Computed values

r²SCAN+rVV10 gives a ferroelectric Pca2_1 ZrO$_{2}$(111) film sandwiched between Ru(0001) electrodes under short-circuit conditions (6 cation planes thick, hcp Ru strained to fit the film, abrupt single-domain model, polarization counted from cubic fluorite, with 1/2 F added for each outermost cation at its top interface, polarized away from the top interface, at the interface that the polarization points away from) (remark: not checked against measurements) a number of contacts per unit area between film Zr and electrode Ru atoms of 8.8 per nm², a shortest distance from a film zirconium atom to an electrode ruthenium atom of 3.43 Å and an average Zr(film)–Ru(electrode) contact distance of 3.64 Å.